DFT results

formula; space group; functional; result
MgH₂Se₂O₈; P2₁/c, monoclinic; r2SCAN meta-GGA; "root-mean-square displacement of Mg along one axis at 298 K 0.101 angstrom; root-mean-square displacement of H along one axis at 298 K 0.182 angstrom; root-mean-square displacement of Se along one axis at 298 K 0.097 angstrom; root-mean-square displacement of O along one axis at 298 K 0.131 angstrom"
Co2VSi; Fm-3m; r2SCAN meta-GGA; "root-mean-square displacement of Co along one axis at 298 K 0.064 angstrom; root-mean-square displacement of V along one axis at 298 K 0.060 angstrom; root-mean-square displacement of Si along one axis at 298 K 0.066 angstrom"